Computed values

## rhombohedral InZn9Ag2 (No. 166)
r²SCAN results
Zn–Zn nearest-neighbor distance: 2.52 Å
minimum Ag–Zn interatomic distance: 2.92 Å
minimum Zn–In interatomic distance: 2.94 Å

## Ir3Zn2Ga (Cmmm)
r²SCAN results
minimum Ir–Ga interatomic distance: 2.57 Å
minimum Ir–Zn interatomic distance: 2.60 Å

## rhombohedral Rh2Ba3O9 (No. 167)
r²SCAN results
minimum Rh–O interatomic distance: 1.84 Å
minimum Ba–O interatomic distance: 2.84 Å

## monoclinic Bi2Li6O7 (No. 14)
r²SCAN results
minimum Li–O interatomic distance: 1.95 Å
minimum Bi–O interatomic distance: 2.15 Å

## tetragonal SnPt4Sr2Si3 (No. 115)
r²SCAN results
minimum Pt–Si interatomic distance: 2.43 Å
minimum Pt–Sn interatomic distance: 2.62 Å
minimum Sr–Pt interatomic distance: 3.30 Å

## orthorhombic Au3CuSr4 (No. 25)
r²SCAN results
minimum Cu–Au interatomic distance: 2.69 Å
Au–Au nearest-neighbor distance: 2.93 Å
minimum Sr–Cu interatomic distance: 3.16 Å
minimum Sr–Au interatomic distance: 3.19 Å

## BiCrO4 (Cmcm)
r²SCAN+U results
minimum Cr–O interatomic distance: 1.66 Å
minimum Bi–O interatomic distance: 2.27 Å

## tetragonal Ga2RuMgSr (No. 123)
r²SCAN results
minimum Ru–Ga interatomic distance: 2.41 Å
minimum Mg–Ru interatomic distance: 2.47 Å
minimum Sr–Mg interatomic distance: 3.40 Å

## trigonal CdYRbCl6 (No. 163)
r²SCAN+rVV10 results
minimum Cd–Cl interatomic distance: 2.63 Å
minimum Y–Cl interatomic distance: 2.64 Å
minimum Rb–Cl interatomic distance: 3.24 Å

## monoclinic KCeN4H8 (No. 15)
r²SCAN results
minimum N–H interatomic distance: 1.02 Å
minimum Ce–N interatomic distance: 2.47 Å
minimum K–N interatomic distance: 2.89 Å

## tetragonal AlAsS4 (No. 112)
r²SCAN+rVV10 results
minimum As–S interatomic distance: 2.19 Å
minimum Al–S interatomic distance: 2.27 Å

## rhombohedral Zn4LiAs3 (No. 166)
r²SCAN results
minimum Zn–As interatomic distance: 2.43 Å
minimum Li–As interatomic distance: 2.90 Å

## orthorhombic TiAg2K2S4 (No. 21)
r²SCAN+rVV10 results
minimum Ti–S interatomic distance: 2.30 Å
minimum Ag–S interatomic distance: 2.52 Å
minimum K–S interatomic distance: 3.30 Å

## CsNaSe3 (Cmc21)
r²SCAN+rVV10 results
Se–Se nearest-neighbor distance: 2.38 Å
minimum Na–Se interatomic distance: 2.99 Å
minimum Cs–Se interatomic distance: 3.50 Å

## monoclinic Co4LuBaO7 (No. 9)
r²SCAN+U results
minimum Co–O interatomic distance: 1.83 Å
minimum Lu–O interatomic distance: 2.19 Å
minimum Ba–O interatomic distance: 2.74 Å

## orthorhombic Cu2LiO3 (No. 59)
r²SCAN results
minimum Cu–O interatomic distance: 1.83 Å
minimum Li–O interatomic distance: 1.97 Å

## rhombohedral AgY8Ge3Te4 (No. 166)
r²SCAN+rVV10 results
minimum Y–Ge interatomic distance: 2.89 Å
minimum Y–Ag interatomic distance: 2.98 Å
minimum Y–Te interatomic distance: 3.06 Å

## monoclinic PtSrBr6 (No. 15)
r²SCAN+rVV10 results
minimum Pt–Br interatomic distance: 2.48 Å
minimum Sr–Br interatomic distance: 3.13 Å

## monoclinic SrLiKCl4 (No. 11)
r²SCAN+rVV10 results
minimum Li–Cl interatomic distance: 2.26 Å
minimum Sr–Cl interatomic distance: 2.89 Å
minimum K–Cl interatomic distance: 3.07 Å

## tetragonal Pt9MnMg2 (No. 123)
r²SCAN results
minimum Mn–Pt interatomic distance: 2.76 Å
Pt–Pt nearest-neighbor distance: 2.76 Å
minimum Mg–Pt interatomic distance: 2.77 Å

## monoclinic FeLuKS3 (No. 8)
r²SCAN results
minimum Fe–S interatomic distance: 2.27 Å
minimum Lu–S interatomic distance: 2.63 Å
minimum K–S interatomic distance: 3.16 Å

## orthorhombic TlGeS2 (No. 62)
r²SCAN+rVV10 results
minimum Ge–S interatomic distance: 2.16 Å
minimum Tl–S interatomic distance: 3.08 Å
minimum Tl–Ge interatomic distance: 3.13 Å

## tetragonal GaMnSrP (No. 129)
r²SCAN+rVV10 results
minimum Mn–P interatomic distance: 2.42 Å
Ga–Ga nearest-neighbor distance: 2.76 Å
minimum Sr–P interatomic distance: 3.16 Å

## Ca2Mg3Cu2 (C2/m)
r²SCAN results
minimum Mg–Cu interatomic distance: 2.70 Å
minimum Ca–Cu interatomic distance: 3.01 Å